DFT results

detailed balance with unit sticking on RPBE//rev-vdW-DF2 run on Ru(EtCp)(dmpd) adsorbed on Ru(10-15), dmpd: 2,4-dimethylpentadienyl (remark: the same calculation in rev-vdW-DF2 missed its lab check on binding energies) finished: log10(k_d/s⁻¹) for desorption at 200 °C = 1.2, log10(k_d/s⁻¹) for desorption at 300 °C = 4.0, log10(k_d/s⁻¹) for desorption at 400 °C = 6.0
detailed balance with unit sticking on r2SCAN+rVV10//rev-vdW-DF2 run on MoCl₄/Mo(110) adsorption system (remark: the same calculation in rev-vdW-DF2 missed its lab check on binding energies; some starts fell apart, so it may be short-lived) finished: log10(k_d/s⁻¹) for desorption at 200 °C = -43.9, log10(k_d/s⁻¹) for desorption at 300 °C = -33.1, log10(k_d/s⁻¹) for desorption at 400 °C = -25.5
detailed balance with unit sticking on optB88-vdW//rev-vdW-DF2 run on SiCl3OC(CH3)(CHC(CH3)(O)) adsorbed on Si-terminated NiSi2(111) (remark: the same calculation in rev-vdW-DF2 missed its lab check on binding energies; a lower, chelated state may have been missed) finished: log10(k_d/s⁻¹) for desorption at 200 °C = 0.4, log10(k_d/s⁻¹) for desorption at 300 °C = 3.6, log10(k_d/s⁻¹) for desorption at 400 °C = 5.9
detailed balance with unit sticking on r2SCAN+rVV10//rev-vdW-DF2 run on C₂H₆ on tetragonal MoSi₂(112) with Si termination (remark: the same calculation in rev-vdW-DF2 missed its lab check on binding energies) finished: log10(k_d/s⁻¹) for desorption at 200 °C = 11.7, log10(k_d/s⁻¹) for desorption at 300 °C = 12.0, log10(k_d/s⁻¹) for desorption at 400 °C = 12.2
detailed balance with unit sticking on rev-vdW-DF2 run on AlFI2 adsorbed on Al-terminated Al3Ti(110) (remark: this method missed its lab check on binding energies) finished: log10(k_d/s⁻¹) for desorption at 200 °C = -7.2, log10(k_d/s⁻¹) for desorption at 300 °C = -3.0, log10(k_d/s⁻¹) for desorption at 400 °C = 0.0
detailed balance with unit sticking on rev-vdW-DF2 run on SiI3CH3 adsorbed on Cu(111) (remark: this method missed its lab check on binding energies) finished: log10(k_d/s⁻¹) for desorption at 200 °C = 8.3, log10(k_d/s⁻¹) for desorption at 300 °C = 9.7, log10(k_d/s⁻¹) for desorption at 400 °C = 10.7
detailed balance with unit sticking on optB88-vdW//rev-vdW-DF2 run on CH3NCH2 adsorbed on Al-terminated RuAl(100) (remark: the same calculation in rev-vdW-DF2 missed its lab check on binding energies) finished: log10(k_d/s⁻¹) for desorption at 200 °C = 0.0, log10(k_d/s⁻¹) for desorption at 300 °C = 3.1, log10(k_d/s⁻¹) for desorption at 400 °C = 5.2
detailed balance with unit sticking on RPBE//rev-vdW-DF2 run on AlF2I adsorbed on Al/Ni-terminated NiAl(110) (remark: the same calculation in rev-vdW-DF2 missed its lab check on binding energies; a bond is so stretched that an adsorbate may be little more than its pieces) finished: log10(k_d/s⁻¹) for desorption at 200 °C = 6.1, log10(k_d/s⁻¹) for desorption at 300 °C = 8.0, log10(k_d/s⁻¹) for desorption at 400 °C = 9.2
detailed balance with unit sticking on rev-vdW-DF2 run on SiCl₂F₂ on Si-terminated RhSi(011) in the MnP structure, indexed with b < a < c (remark: this method missed its lab check on binding energies) finished: log10(k_d/s⁻¹) for desorption at 200 °C = 12.7, log10(k_d/s⁻¹) for desorption at 300 °C = 13.1, log10(k_d/s⁻¹) for desorption at 400 °C = 13.5
detailed balance with unit sticking on RPBE//rev-vdW-DF2 run on AlH(CH₃)Cl/Al₃Sc(111) with mixed Al/Sc termination (remark: the same calculation in rev-vdW-DF2 missed its lab check on binding energies; some starts fell apart, so it may be short-lived) finished: log10(k_d/s⁻¹) for desorption at 200 °C = 7.1, log10(k_d/s⁻¹) for desorption at 300 °C = 8.8, log10(k_d/s⁻¹) for desorption at 400 °C = 10.0
detailed balance with unit sticking on optB88-vdW//rev-vdW-DF2 run on AlH₂(Me-amd) on Ir(111), Me-amd: N,N'-dimethylacetamidinate (remark: the same calculation in rev-vdW-DF2 missed its lab check on binding energies; a bond is so stretched that an adsorbate may be little more than its pieces) finished: log10(k_d/s⁻¹) for desorption at 200 °C = -24.6, log10(k_d/s⁻¹) for desorption at 300 °C = -17.3, log10(k_d/s⁻¹) for desorption at 400 °C = -12.2
detailed balance with unit sticking on rev-vdW-DF2 run on CH₂CHOH/W(110) adsorption system (remark: this method missed its lab check on binding energies) finished: log10(k_d/s⁻¹) for desorption at 200 °C = -3.1, log10(k_d/s⁻¹) for desorption at 300 °C = 0.6, log10(k_d/s⁻¹) for desorption at 400 °C = 3.2